OFR2 gives hexagonal Be in P63/mmc, hexagonal a compression modulus of 120 GPa. As measured, Be (P63/mmc) has a bulk modulus of 110 GPa (hcp).